Computed values

Ni2Pt (P21/m), spin polarisation off / r2SCAN / cell volume per atom: 12 A^3/atom
SnMgO2 (Pm) / rev-vdW-DF2 / cell volume per atom: 15 A^3/atom